1. ordered Ba₀.₅Sr₀.₅Hf₀.₅Ti₀.₅O₃ (F4̄3m): GGA-PBE compression modulus 163 GPa
2. MgZn₂O₃ (P3m1), neutral oxygen monovacancy (site 5 of 6), 36 atoms per supercell, pure elements as reference: SevenNet-l3i5 (machine-learned potential) formation energy 4.05 eV
3. AuBiAsCl (R3m), sheet, 3-layer: PBE+D3(BJ) N(E) within ~0.2 eV of EF 0.631 states/eV per atom
4. ordered Mg₀.₇₅Hg₀.₂₅Te (P4̄3m): GGA-PBEsol calculated density 4.844 g/cm³, average nearest-neighbor distance 2.789 Å, unit-cell edge length a 6.453 Å, mean bond length at the Mg site for 4-fold coordination 2.784 Å, mean bond length at the Hg site for 4-fold coordination 2.826 Å